Computed values

(11-20) hexagonal BiMg surface (P-6m2), 9.1 Å slab / LDA / work function Φ 3.68 eV